Simulation summary

GGA-PBEsol predicts that polar orthorhombic (Pca21) Hf0.5Zr0.5O2 with Y on 6.25% of the cation sites and Ta on 6.25% of the cation sites (stress-free, one quasi-random Hf14Zr14Y2Ta2O64 cell, single domain, axis 1 the long one and 3 along the polarization as counted from fluorite) (remark: not checked against measurements) has a piezoelectric stress constant e33 of -1.45 C/m², a piezoelectric stress constant e31 of -1.61 C/m², a piezoelectric stress constant e32 of -1.55 C/m², a piezoelectric stress constant e15 of -0.24 C/m² and a piezoelectric stress constant e24 of 0.74 C/m².

r²SCAN+rVV10 predicts that a polar orthorhombic ZrO2(111) thin film (space group Pca2_1) with nitrogen-terminated VN(111) top and bottom electrodes shorted together (6 cation planes thick, rock-salt VN strained to fit the film, abrupt single-domain model, polarization counted from cubic fluorite) (remark: not checked against measurements) has a lower principal misfit strain in the electrode fitted to the film (+ tensile, − compressive) of -6.5 % and a principal strain ε_max of the electrode constrained to the film lattice (negative if compressive) of -4.0 %.

HISS gives S replacing O (S_O) in bixbyite In2O3 (net spin 0 μB at charge +2 and 1 μB at charge +1) (remark: one charge is never the lowest (negative U)) a configuration coordinate displacement ΔQ for the +2/+1 transition of 5.01 amu^½ Å and a largest shift in atomic position between the relaxed +2 and +1 charge states of 0.46 Å.

rev-vdW-DF2 gives the surface reaction CHCH(CH)O_ads → CHCH(C)O_ads + H_ads on single-crystal Ir(211) (remark: not checked against measurements) a Δ_rE for separately adsorbed species of -0.04 eV.

r²SCAN gives Si on Ni's site in NiSi2 (Fm-3m) (remark: the real crystal may never be dilute in its defects) a relaxation volume V_rel calculated with a supercell of 192 lattice sites of 10.1 Å^3, a nearest defect atom–Si distance of 2.44 Å and a net atomic charge of the Si defect atom from Bader analysis of 0.17 e.

ωB97M-V/SMD//B3LYP-D4 with no outer waters and a literature proton hydration energy predicts that the acid dissociation C2H8NO⁺ ⇌ C2H7NO + H⁺ in water (ligand, in any protonation state: ethanolamine) (remark: this method missed its lab check; the method's mean absolute error on like measurements is 3.0 log units) has a pK_a at 25 °C of 7.2 and a Δ_rG° at 25 °C of 41.1 kJ/mol.

PBE0-D3(BJ)//ωB97X-D3(BJ) predicts that gaseous Co(NH2NH)(acac) (acac: acetylacetonate) (remark: a ground state's spin is unsure) has an energy of the doublet relative to the quartet of 8.5 kJ/mol.

rev-vdW-DF2//PBE0-D3(BJ) gives the gas-phase reaction NbOCl3 → NbOCl2 + Cl (remark: not checked against measurements) a reaction enthalpy at 298 K of 455.3 kJ/mol.

harmonic transition-state theory on rev-vdW-DF2 gives the step with initial state CO* and final state C* + O* on Ru (10-15) (remark: this method missed its lab check on barriers) a log10 k_f(200 °C) in s⁻¹ of 3.5, a log10 k_f(300 °C) in s⁻¹ of 5.1, a log10 k_f(400 °C) in s⁻¹ of 6.2, a log10 of the reverse rate constant in s⁻¹ at 300 °C, per site at unit coverages of 2.0 and a log10 of the reactive sticking coefficient at 300 °C of 0.0.

r²SCAN gives an In atom (neighbours O at 2.05, 2.08, 2.11, 2.19 and 2.33 Å; nearest metal In at 3.17 Å; 2.08 Å from the defect) at an O vacancy (charge +2; the missing O was bonded to 1 In and 2 Ga; nearest metals Ga at 2.0 Å, In at 2.1 Å, Ga at 2.3 Å, Zn at 2.7 Å and In at 3.4 Å) in amorphous In-Ga-Zn oxide (In:Ga:Zn = 3:1:1) (remark: not checked against measurements; a learned potential made the glass; without the cell's charged background, about 0.2 eV higher per unit of positive charge; with the core hole its sign may differ) an In 1s binding energy shift in the initial-state approximation, relative to the In mean in the pristine film of 0.44 eV and an initial-state chemical shift of the In 1s XPS binding energy from the same atom's defect-free value of 0.54 eV.

rev-vdW-DF2 predicts that adsorbed Co(CH3N(CH2)CH2CH2N(CH3)CH3) on CoAl(110) with mixed Al/Co termination has a Bader net charge Q_ads of -0.44 e, a work function shift on adsorption at 1 adsorbate per 0.91 nm² of -2.18 eV and a harmonic ν_max of the adsorbate of 3032 1/cm.

HSE predicts that Sc3RhC4 (Immm) (r2SCAN structure, axes a < b < c) (remark: the lattice has imaginary phonons at 295 K in one or more functionals) has a specific Sharvin conductance, (111) plane of 0.476 ×10¹⁵ S/m².

transition-state theory on r²SCAN+rVV10 gives a single Cu adatom on Ta(110) with Pb in a quarter of its top layer (remark: not checked against measurements; the added element's arrangement is assumed; the prefactor is assumed, and may be tenfold off) a rate constant k_ex(25 °C) per path for exchange with a surface atom of 0.0077 s⁻¹, a rate constant k_ex(100 °C) per path for exchange with a surface atom of 6.5 s⁻¹, a rate constant k_ex(250 °C) per path for exchange with a surface atom of 14000 s⁻¹ and a rate constant k_ex(400 °C) per path for exchange with a surface atom of 990000 s⁻¹.

r²SCAN + T-matrix and Boltzmann transport predicts that V on Hf's site in monoclinic HfO2 (P21/c) (charge +1, no free-carrier scattering, averaged over directions) (remark: this method missed its lab check on dopants that give free carriers; the defect's scattering is probably a little low; the host's anharmonic force constants fit less well than usual) has a lattice contribution to the thermal conductivity at 300 K with 1 × 10¹⁷ defects per cm³ of 13.0 W/m-K, a 300 K lattice thermal conductivity at a defect density of 1E18 cm-3 of 13.0 W/m-K, a phonon thermal conductivity at 300 K and a defect density of 1 × 10¹⁹ cm⁻³ of 12.7 W/m-K, a lattice thermal conductivity at 300 K for a defect concentration of 1 × 10²⁰ cm⁻³ of 10.8 W/m-K and a phonon heat conductivity for 1 × 10²¹ defects per cubic centimeter at 300 K of 5.90 W/m-K.

DD-PBE0 gives N on O's site in amorphous In-Ga-Zn oxide (In:Ga:Zn = 4:2:3) (at an O site originally bonded to In at 2.07 Å, In at 2.10 Å, In at 2.17 Å) (remark: a learned potential made the glass; not checked against measurements, and a related check on crystals missed; one site in one model) an energy change on filling the oxygen vacancy from ½N2 (charge 0 before and -1 after, Fermi level at the conduction band edge, negative if favourable) of 1.19 eV and an energy change on filling the oxygen vacancy from ½N2 (charge +2 before and -1 after, Fermi level at the conduction band edge, negative if favourable) of 0.65 eV.

LAK on r²SCAN geometries gives a Ga atom (bonded to 4 O; 2.42 Å from the defect) at interstitial H (charge -1; as a hydroxyl; nearest metals Ga at 2.4 Å, Zn at 2.5 Å, In at 3.1 Å, Ga at 3.4 Å and Zn at 3.6 Å) in low-density amorphous InGaZnO4 (5.53 g/cm³) (remark: such values missed their lab check; a learned potential made the glass; metals trap two of the electrons, and in HSE06 such forms are almost never as stable as charge +1; includes a lasting rearrangement of the glass) a ⁷¹Ga NMR quadrupolar coupling parameter C_Q of -19.7 MHz.

ωB97M-V without VV10//ωB97X-D3(BJ) gives gaseous [CuF]2 (name: copper monofluoride dimer) (remark: not checked against measurements) an average static electronic dipole polarizability of 6.50 Å^3.

r²SCAN+rVV10 predicts that W(CO)6 on the 0.5 ML threefold-O (2×1) precovered Mo(110) surface (coverage 0.89 per nm², intact) (remark: not checked against measurements; at best metastable, as a reacted form is lower in r2SCAN+rVV10) has an adsorption energy (negative if bound) of -0.92 eV.

LAK on r²SCAN geometries gives an O atom (bonded to 2 In and 1 Ga; 3.22 Å from the defect) at an O vacancy (charge +2; the missing O was bonded to 3 In and 1 Zn; nearest metals In at 2.3 Å, In at 2.7 Å, Zn at 2.7 Å, In at 2.8 Å and In at 3.4 Å) in amorphous In-Ga-Zn oxide (In:Ga:Zn = 5:1:3) (remark: such values missed their lab check; a learned potential made the glass; includes a lasting rearrangement of the glass) a C_Q (e²qQ/h) of ¹⁷O of 4.55 MHz.

ωB97M-V/SMD//B3LYP-D4 with no outer waters predicts that the neutral complex [SrF(OH)(H2O)6] in water (distorted dodecahedral, singlet) has an ε_HOMO of -9.851 eV, an energy of the lowest unoccupied molecular orbital (which may be diffuse) of 0.425 eV, a ΔG_solv (implicit solvent) of -199.0 kJ/mol and a dipole moment of 6.96 D.

r²SCAN gives tetragonal ZrO2 in P42/nmc with Ca at 3.12% of the cation sites, compensating O vacancies at 1.56% and non-compensating O vacancies at 3.12% of the O sites (stress-free, one quasi-random Zr31CaO61 cell) (remark: the same calculation in r2SCAN+rVV10 missed its lab check) an ε_r^S (static, mean) of 53.3, a smallest principal static relative permittivity, strain-clamped of 20.1, an intermediate principal component of the static permittivity tensor (clamped) of 62.0 and an ε_max^S (static, largest principal value) of 78.0.

r²SCAN+rVV10 with HSE06 band edges predicts that Sb replacing Al (Sb_Al) in ordered In0.75Al0.25As (P-43m) (an ordered alloy) (remark: such peaks were too low in GaN) has a PL peak position for radiative hole capture by the +1 charge state of 0.41 eV.

transition-state theory with Eckart tunneling on ωB97M-V//ωB97X-D3(BJ) predicts that the gas-phase oxidative addition of SiH4 to IrCl(CO)3 to form IrH(SiH3)Cl(CO)3 (remark: this method missed its lab check on rates; may be far slower at low pressure) has a log10 of the per-collision reaction probability at 100 °C in the high-pressure limit of -5.9, a log10 of the per-collision reaction probability at 200 °C in the high-pressure limit of -5.5, a log10 of the per-collision reaction probability at 300 °C in the high-pressure limit of -5.2 and a log10 of the per-collision reaction probability at 400 °C in the high-pressure limit of -4.9.

PBEsol ΔSCF on r²SCAN geometries gives Zn on Ti's site in tetragonal SrTiO3 (I4/mcm) (charge -2, atom: O with 1 Ti at 1.83 Å, 1 Zn at 2.05 Å and 4 Sr at 2.59 to 2.88 Å, 2.0 Å from the defect) (remark: such values missed their lab check) an O 1s core-level shift relative to the same site in the perfect crystal of -0.10 eV and an O 1s core-level binding energy shift relative to the average over O sites in the perfect crystal of -0.10 eV.